Simulation summary

crystal	symmetry	system	functional	result
Co2Ni3Si10	I4/mmm, no. 139	(001) biaxial strain, ε = -0.75%	PBEsol	volume 12.6 Å³ per atom
TiNbN2	P-6m2	at 4 GPa	r2SCAN+rVV10	calculated band gap 0.00 eV